Formula & Space group & Case & Theory & Remark & Result \\
\hline
AgScSe2 & P-3m1 & N on Se's site & DFT-HSE06 & - & ε(−1/0) − E$_v$ 0.01 eV; E$_c$ − ε(−1/0) 1.51 eV \\
SmAg2Si2 & I4/mmm & (001) surface, ending in 2 Ag over Si & DFT-r2SCAN & - & work function Φ 4.17 eV \\
Sr$_2$Mo$_{0.5}$Ru$_{0.5}$O$_4$ & Immm, orthorhombic & random-alloy phase & r2SCAN+U & One of its two starts of the spins gave no result, and may have been far lower, so its energies are only upper limits & E$_f$ -2.60 eV atom⁻¹ \\
Cr3Si-type Nb$_3$Pt(111) & - & top layer Pt, then 3 Nb and, on the other side, top layer 3 Nb, then Pt & DFT-r2SCAN & - & surface energy averaged over both terminations 2.58 J m⁻²; average of the principal surface stresses (mean of both faces, tension positive) 2.0 N/m \\
Y-Mg-Ni compound YMg$_2$Ni$_9$ & R-3m, rhombohedral & (0001) facet, top layer Mg, then 3 Ni & DFT-r2SCAN & - & work function Φ 3.30 eV \\
C₁₇H₁₅CdNO₆ & #15 & neutral N vacancy (V_N), in the nitrogen-rich limit & r2SCAN+rVV10 & - & ΔE$_f$ 2.31 eV \\
RbLiHfS3 & Cmcm & Hf on Li's site, in the growth that favours it most & r2SCAN with HSE06 band edges & - & energy of formation for net charge +3 with the electron chemical potential at the VBM -4.44 eV; energy of formation for net charge +1 with the electron chemical potential at the VBM -0.55 eV \\
Cd$_4$Te$_3$S & Pmn2$_1$, orthorhombic & S$_{\mathrm{Cd}}$ defect, Wyckoff position 2a (0, 0.83, 0.46) & r2SCAN+rVV10 with HSE06 band edges & further charges may be stable & PL FWHM (300 K, hole capture, initial charge -2) 0.27 eV \\
Bi2WO4(TeO3)2 & C2/c & O vacancy, site 8f at 0.0 0.1 0.9, in the growth that favours it most & r2SCAN+rVV10 with HSE06 band edges & - & defect formation energy E^f for a mid-gap Fermi level 1.27 eV \\
Ba3In2P4 & C2/c & interstitial In & r2SCAN+rVV10 with HSE06 band edges & further charges may be stable & ZPL (e⁻ capture at q = +3) 1.15 eV; reorganization energy for electron capture by the q = +3 defect 0.29 eV; ⟨ħω⟩ (e⁻ capture, initial q = +3) 24 meV; Huang–Rhys factor (lower bound) for electron capture in the +3 charge state 12.2; classical activation energy for non-radiative electron capture by a centre of charge +3 0.64 eV; peak photon energy emitted if electron capture by the +3 charge state is radiative 0.86 eV \\
C15 GdFe$_2$(111) & Fd-3m, cubic & top layer a half-occupied layer of Fe, then Gd & DFT-r2SCAN & - & change in distance of the outermost Fe atoms from the slab midplane on relaxation -0.29 angstrom \\
Co3GaC & Pm-3m & neutral Ga vacancy, Ga-rich & DFT-r2SCAN & - & E$_f$ (unrelaxed) 2.54 eV; total moment difference (final − initial) -0.8 μ_B \\
Ti-Al compound TiAl$_3$ & I4/mmm, tetragonal & Ge at infinite dilution & DFT-r2SCAN & it replaces Al; with a chemical potential of -0.34 eV for the replaced atom & enthalpy of solution from the pure element -0.26 eV \\
sodium barium tantalum oxide (NaBa$_3$TaO$_6$) & R-3c, rhombohedral & V$_{\mathrm{Ta}}$ defect, in the growth environment that most promotes this defect & r2SCAN with HSE06 band edges & further charges may be stable & defect formation energy E^f for a mid-gap Fermi level 2.37 eV \\
CuGa$_3$As$_2$Te$_2$ & P-4m2, tetragonal & C$_{\mathrm{As}}$ defect, in the growth environment that most promotes this defect & r2SCAN+rVV10 with HSE06 band edges & - & defect formation energy E^f for a mid-gap Fermi level 1.77 eV \\
Pd3B & Pnma & dilute S solute & DFT-r2SCAN & it replaces B & enthalpy of solution at saturation 0.58 eV; misfit volume ΔV 9.0 Å³ per solute atom \\
Ti-Ta-Al compound Ti$_3$TaAl$_2$ & P-3m1, trigonal & (11-20) facet, top layer Ti$_3$TaAl$_2$, then Ti$_3$TaAl$_2$ & DFT-r2SCAN & - & change in distance of the outermost Ti atoms from the slab midplane on relaxation -0.08 angstrom; change in distance of the outermost Ta atoms from the slab midplane on relaxation -0.18 angstrom; change in distance of the outermost Al atoms from the slab midplane on relaxation 0.09 angstrom \\
zinc hafnium nitride (ZnHfN$_2$) & P3m1, trigonal & (11-20) facet, top layer ZnHfN$_2$, then ZnHfN$_2$ & DFT-r2SCAN & - & depth of empty surface states below the conduction band minimum 0.23 eV; isotropic surface stress f (tensile positive) 0.5 N/m \\
cesium sodium aluminum fluoride (Cs$_2$NaAl$_3$F$_{12}$) & R-3m, rhombohedral & (01-12) facet, top layer Cs, then 2 F, from the bulk band edges & DFT-r2SCAN & - & electron affinity (EA) -0.11 eV \\
manganese silicide (Mn$_3$Si) & Fm-3m, cubic & (100) facet, top layer MnSi, then 2 Mn & DFT-r2SCAN & - & work function Φ 3.70 eV \\
hafnium titanium oxide (Hf$_3$TiO$_8$) & P-1, triclinic & H$_{\mathrm{i}}$ defect & r2SCAN with HSE06 band edges & - & ε(0/+1) − E$_v$ 3.78 eV; E$_c$ − ε(0/+1) 0.81 eV; ε(−1/0) − E$_v$ 3.99 eV; E$_c$ − ε(−1/0) 0.59 eV \\
chalcopyrite AgInSe$_2$ & I-42d, tetragonal & neutral V$_{\mathrm{Se}}$ defect, Se-rich & r2SCAN+rVV10 & - & E$_f$ (unrelaxed) 3.26 eV; total moment difference (final − initial) 0.0 μ_B \\
AgZnPS4 & Pna21 & N on S's site, site 4a at 0.11 0.75 0.33 & r2SCAN with HSE06 band edges & further charges may be stable & ε(−1/0) − E$_v$ 0.77 eV; E$_c$ − ε(−1/0) 2.63 eV \\
europium nickel arsenide (EuNi$_5$As$_3$) & Cmcm, orthorhombic & (021) facet, top layer Eu, then Ni & DFT-r2SCAN & - & work function Φ 3.86 eV \\
Ge$_4$SeS$_3$(001) & P-1, triclinic & top layer 2 Ge, then 2 S, from the bulk band edges & DFT-HSE06 & - & ionization potential (IP) 5.06 eV \\
Cu$_2$Al$_2$Te$_3$Se & C2, monoclinic & Si$_{\mathrm{Al}}$ defect & DD-RSH-CAM & further charges may be stable & ε(−1/+1) − E$_v$ 1.55 eV; E$_c$ − ε(−1/+1) 0.94 eV \\
BaPd2Sb2 & I4/mmm & (101) surface, ending in Sb over Pd & r2SCAN+rVV10 & - & change in distance of the outermost Sb atoms from the slab midplane on relaxation 0.06 angstrom \\
tetragonal Sr$_2$ZnMoO$_6$ & - & V$_{\mathrm{Mo}}$ defect & r2SCAN with HSE06 band edges & - & ZPL position for hole capture by a center of charge -2 1.87 eV; Franck-Condon shift d$_{FC}$ for capture of a hole by a center of charge -2 0.49 eV; mean phonon energy ħω for hole capture at q = -2 48 meV; lower bound to the Huang-Rhys S factor for hole capture at a centre in charge state -2 10.3; classical barrier for nonradiative hole capture in charge state -2 0.96 eV; PL band maximum ħω_max for radiative capture of a VBM hole in charge state -2 1.38 eV \\
hafnium oxide (HfO$_2$) & Pca2$_1$, orthorhombic & (V$_{\mathrm{Hf}}$–Si$_{\mathrm{Hf}}$) defect complex & DFT-HSE06 & the host may rearrange around Si_Hf–v_Hf(-2) & total magnetization for charge state q = -2 0 μ_B \\
Nb$_2$SiTe$_4$(001) & P2$_1$/c, monoclinic & top layer 2 Te, then Nb$_2$Si & r2SCAN+rVV10 & - & change in distance of the outermost Te atoms from the slab midplane on relaxation 0.00 angstrom \\
V-Au-Al compound VAuAl & P4/nmm, tetragonal & (001) facet, top layer Au, then Al & DFT-r2SCAN & - & change in distance of the outermost Au atoms from the slab midplane on relaxation -0.05 angstrom \\
CdSiAsP & I-42d, tetragonal & random-alloy phase & DFT-r2SCAN & - & enthalpy of mixing 5.3 meV atom⁻¹; regular solution parameter Ω 0.043 eV per shared site; ρ 4.54 g/cm^3; relative volume deviation from Vegard's law -0.1 % \\